Calculated properties

The (001) surface of YTaO4 (P21/c) (3.8 Å film) was studied in DFT (PBE), where its EA equals 2.2 eV.
Within DFT (r2SCAN), the (11-20) surface of MgSiN2 (P3m1) (4.7 Å film) is found to have an EA of 3.5 eV.
The (100) surface of KGaF4 (I-4m2) (3.7 Å film) was studied in hybrid DFT (HSE06), where its EA equals 2.8 eV.
A two-dimensional structure of rhombohedral As (N = 2 layers) was studied in hybrid DFT (HSE06), where its EA equals 3.9 eV.
Within DFT (PBE), the (11-20) surface of AgCoO2 (R-3m) (8.5 Å film) is found to have an EA of 4.4 eV.
the MgC2 (001) surface (I4/mmm, no. 139) (film thickness 11.2 Å) was studied in DFT (r2SCAN), where its EA equals 4.4 eV.
When ZrO2 (phase not stated) is measured, the electron affinity is 2.4 eV. Within RPBE, the ferroelectric orthorhombic ZrO2 (100) surface (film thickness 5.3 Å) (remark: doubtful: the cells may differ in a second way, such as a distortion that only some of them made, so their differences needn't come from the stated change) is found to have an EA of 3.2 eV.
Within DFT-LDA, the GeSe2 (110) surface (I-42d, no. 122) (film thickness 8.6 Å) is found to have an EA of 4.7 eV.
the LiSnSb (100) surface (Cmc21, no. 36) (film thickness 8.5 Å) was studied in DFT (PBE), where its EA equals 3.7 eV.
A two-dimensional structure of ZnWO4 (C2/c, no. 15) (1 layer thick) was studied in rVV10, where its EA equals 4.3 eV.
A two-dimensional structure of MoO2 was studied in DFT (PBEsol), where its EA equals 5.7 eV.
the alpha-CdSO4 (100) surface (film thickness 9.9 Å) was studied in DFT (PBE), where its EA equals 4.8 eV.
the AlBAs2 (11-20) surface (R3m, no. 160) (film thickness 9.2 Å) was studied in PBE0@PBE, where its EA equals 4.0 eV.
Within DFT-LDA, the (101) surface of tetragonal TlInTe2 (I4/mcm) (10.9 Å film) is found to have an EA of 4.3 eV.
Within DFT (PBEsol), the (110) surface of SnSeS (Imma) (5.3 Å film) is found to have an EA of 4.7 eV.
A thin (010)-oriented layer of GaAl2N3 (~14 Å slab cut parallel to the {110} planes of the cubic parent structure) was studied in DFT (PBEsol), where its EA equals 3.4 eV.